{"compound": "orthorhombic MnCoB₂", "space_group": "Pmc2₁", "method": "LDA", "D(E) averaged from about 0.2 eV below to about 0.2 eV above EF [states/eV per atom]": 0.879, "degree of spin polarisation around EF [%]": -7.38, "maximum site-projected spin moment [μ_B]": 1.188, "spin-orbit-induced magnetic anisotropy energy (positive for an easy axis) [meV/atom]": 0.003, "K_MCA (> 0 for an easy axis) [MJ/m³]": 0.072, "orbital magnetic moment of the most magnetic element [μ_B]": 0.011}
{"compound": "cubic Ta₇Co", "space_group": "Im3̄m", "method": "GGA-PBEsol", "D(E) averaged from about 0.2 eV below to about 0.2 eV above EF [states/eV per atom]": 1.065, "G_Hill [GPa]": 47.17, "Hill Young's modulus EH [GPa]": 131.7, "elastic tensor component C11 [GPa]": 293.5, "elastic tensor component C12 [GPa]": 170.3, "elastic tensor component C44 [GPa]": 39.41}
{"compound": "rhombohedral Rh₂CoCuAl₄", "space_group": "R3̄m", "method": "HSE", "D(E) averaged from about 0.2 eV below to about 0.2 eV above EF [states/eV per atom]": 0.384}
{"compound": "TaRu4", "space_group": "I4/m", "method": "GGA-PBEsol", "D(E) averaged from about 0.2 eV below to about 0.2 eV above EF [states/eV per atom]": 0.966}
{"compound": "cubic Cd₃HgSe₄", "space_group": "Pm3̄m", "method": "WC", "D(E) averaged from about 0.2 eV below to about 0.2 eV above EF [states/eV per atom]": 0.242}
{"compound": "Al2LaSi2", "space_group": "P4/mmm", "method": "HSE12s", "remark": "doubtful", "D(E) averaged from about 0.2 eV below to about 0.2 eV above EF [states/eV per atom]": 0.370}
{"compound": "monoclinic Sr₂MgHg₃", "space_group": "Cm", "method": "HSE", "D(E) averaged from about 0.2 eV below to about 0.2 eV above EF [states/eV per atom]": 0.560}
{"compound": "orthorhombic Mn₅Pt", "space_group": "Pmmm", "method": "GGA-PBEsol", "D(E) averaged from about 0.2 eV below to about 0.2 eV above EF [states/eV per atom]": 0.983}
{"compound": "rhombohedral AgSbO₂", "space_group": "R3̄m", "method": "r²SCAN", "remark": "doubtful", "D(E) averaged from about 0.2 eV below to about 0.2 eV above EF [states/eV per atom]": 0.618}
{"compound": "tetragonal Y₂RuZnC", "space_group": "P4/mmm", "system": "(100) plane strained biaxially by -2%", "method": "GGA-PBEsol", "D(E) averaged from about 0.2 eV below to about 0.2 eV above EF [states/eV per atom]": 0.319, "strain energy [meV/atom]": 17.45, "average in-plane normal stress (+ tensile, − compressive) [GPa]": -7.896}
{"compound": "tetragonal Ta₂Ir", "space_group": "I4/mmm", "system": "+2% uniaxial strain parallel to [001]", "method": "MN12-L", "D(E) averaged from about 0.2 eV below to about 0.2 eV above EF [states/eV per atom]": 0.894, "average electron speed at the Fermi level [10⁵ m/s]": 4.073}
{"compound": "cubic NbAu₂", "space_group": "Fd3̄m", "method": "revTPSS", "D(E) averaged from about 0.2 eV below to about 0.2 eV above EF [states/eV per atom]": 1.736}
{"compound": "cubic Nb₂AlMo", "space_group": "Fm3̄m", "method": "LDA+SOC", "D(E) averaged from about 0.2 eV below to about 0.2 eV above EF [states/eV per atom]": 1.067, "average electron speed at the Fermi level [10⁵ m/s]": 3.014}
{"compound": "monoclinic Ti₂NbTe₄", "space_group": "C2/m", "method": "GGA-PBEsol", "D(E) averaged from about 0.2 eV below to about 0.2 eV above EF [states/eV per atom]": 0.836, "degree of spin polarisation around EF [%]": 5.39, "maximum site-projected spin moment [μ_B]": 0.267}
{"compound": "tetragonal GdNi₂P₂", "space_group": "I4/mmm", "method": "MVS", "D(E) averaged from about 0.2 eV below to about 0.2 eV above EF [states/eV per atom]": 0.315, "degree of spin polarisation around EF [%]": 2.32, "maximum site-projected spin moment [μ_B]": 6.773}
{"compound": "tetragonal Ta₄Pt₅Pd", "space_group": "P4/mmm", "system": "uniaxially strained by +4.5% along [100], zero transverse strain", "method": "HISS+SOC", "D(E) averaged from about 0.2 eV below to about 0.2 eV above EF [states/eV per atom]": 0.530}